Simulation summary

Q: What does r2SCAN+rVV10 give for WCl5-adsorbed hydroxylated bixbyite Y2O3 (111) surface, 3.1 bridging OH groups/nm² (undissociated, 0.52 molecules/nm²) (remark: at best metastable, as a reacted form is lower in r2SCAN+rVV10; a bond of the surface opens)?
A: The length of the shortest adsorbate-to-surface Cl-Y bond is 2.82 Å, the length of the shortest adsorbate-to-surface W-O bond is 1.81 Å, the shortest O-H···Cl hydrogen bond length, from surface H to acceptor Cl is 2.35 Å and the largest change in tungsten-chlorine bond length on adsorption is 0.241 Å.